Relaxed structures from a DFT study of Ge on La's site next to interstitial H in La2O3 (P-3m1)

They can include metastable forms, forms that only their symmetry keeps from distorting, and reference structures, such as a clean host or a free molecule. Many lattices were held, and may come from another functional. Learned potentials proposed many of the starting structures, and made any amorphous part.

A supercell with the defect (1 Ge, 1 H, 47 La and 72 O atoms, charge +1, net moment 1 μB), relaxed in HSE06:
121
Lattice="0 13.6321 0 11.8057 -6.816 0 0 -6.816 -12.254" pbc="T T T"
O 9.882 -3.433 -12.248
O 1.967 3.363 -12.242
O 5.859 3.384 -12.248
La 5.914 -7.954 -10.768
La 9.826 -1.138 -10.768
La 9.852 -7.949 -10.736
La 0.004 -4.565 -10.72
La 3.929 -4.565 -10.72
La 7.91 -4.533 -10.737
La 1.967 -1.156 -10.695
La 5.888 -1.133 -10.735
La 0.007 2.302 -10.709
La 3.928 2.302 -10.709
La 7.83 2.284 -10.738
La 1.967 5.689 -10.731
O 7.892 -9.082 -10.116
O 1.967 -5.7 -10.062
O 5.934 -5.669 -10.144
O 9.863 -5.684 -10.078
O 0 -2.283 -10.069
O 3.934 -2.283 -10.069
O 7.848 -2.266 -10.116
O 11.8 -2.24 -10.081
O 1.967 1.108 -10.063
O 5.878 1.132 -10.078
O 9.806 1.147 -10.144
O 3.94 4.576 -10.081
O 5.941 -7.967 -8.369
O 9.799 -1.151 -8.369
O 9.854 -7.95 -8.286
O 0.014 -4.544 -8.322
O 3.919 -4.545 -8.32
O 7.945 -4.499 -8.299
O 5.886 -1.133 -8.286
O 0.014 2.312 -8.291
O 3.92 2.311 -8.292
O 7.795 2.317 -8.299
O 1.967 5.671 -8.254
O 1.967 -1.181 -8.231
La 5.932 -5.676 -7.663
La 7.857 -2.246 -7.659
La 1.967 1.098 -7.66
La 9.807 1.141 -7.663
La 7.883 4.571 -7.659
La 11.781 -9.133 -7.639
La 9.871 -5.673 -7.643
La 3.959 -2.317 -7.639
La 11.752 -2.204 -7.647
La 5.869 1.143 -7.643
La 3.989 4.612 -7.646
La 1.966 7.927 -7.595
O 11.461 0.142 -6.238
O 1.969 3.228 -6.195
O 4.281 6.957 -6.236
O 7.866 -6.809 -6.133
O 11.803 -6.747 -6.093
O 1.967 -3.583 -6.058
O 5.904 -3.417 -6.133
O 9.965 -3.342 -6.05
O 7.875 0.007 -6.133
O 3.937 0.071 -6.092
O 9.837 3.399 -6.133
O 5.775 3.475 -6.05
H 1.969 4.028 -5.634
La 9.821 -7.963 -4.609
La 3.939 -4.618 -4.634
La 11.776 -4.577 -4.584
La 7.864 -4.534 -4.598
La 1.968 -1.147 -4.605
La 5.921 -1.147 -4.609
La 9.907 -1.101 -4.64
La 3.965 2.239 -4.584
La 11.803 2.198 -4.634
La 7.878 2.281 -4.597
La 5.835 5.715 -4.639
O 3.941 -2.301 -3.992
O 7.901 -2.257 -3.974
O 11.801 4.514 -3.993
O 7.842 4.558 -3.973
O 0.323 4.682 -3.991
O 3.615 4.683 -3.989
Ge 1.969 5.687 -4.021
O 1.969 7.571 -3.998
O 9.828 -5.682 -3.943
O 1.967 1.127 -3.942
O 5.914 1.134 -3.943
O 9.818 1.156 -3.912
O 5.924 7.973 -3.911
O 7.872 -4.529 -2.161
O 11.786 -4.525 -2.197
O 1.968 -1.156 -2.194
O 9.904 -1.157 -2.22
O 5.908 -1.146 -2.172
O 3.955 2.291 -2.197
O 7.87 2.287 -2.16
O 1.968 5.679 -2.159
O 5.838 5.659 -2.219
O 9.834 5.67 -2.172
O 0.058 9.059 -2.21
O 3.879 9.06 -2.209
La 3.942 -2.293 -1.551
La 11.8 4.523 -1.551
La 9.828 -5.682 -1.51
La 7.913 -2.253 -1.546
La 1.968 1.121 -1.523
La 5.913 1.135 -1.51
La 9.846 1.134 -1.519
La 7.828 4.563 -1.545
La 5.896 7.95 -1.519
La 11.792 -2.295 -1.442
La 3.95 4.521 -1.441
La 1.968 7.956 -1.423
O 7.931 -0.007 -0.05
O 7.81 6.809 -0.051
O 9.878 -3.362 -0.048
O 0.025 0.016 -0.027
O 3.91 0.017 -0.027
O 1.968 3.419 -0.009
O 5.863 3.454 -0.047
O 0.038 6.779 -0.012
O 3.896 6.78 -0.011
